Crystal, Symmetry, experimental value, Theory, Remark, Static dielectric constant
tetragonal zircon BiVO4, I41/amd, "BiVO4 (monoclinic scheelite): static permittivity 68 (ceramic, at microwave frequency)", DFT-r2SCAN, doubtful: two programs disagree under PBEsol, 50.9
orthorhombic KHfF₅, Immm, -, DFT-r2SCAN, -, 7.6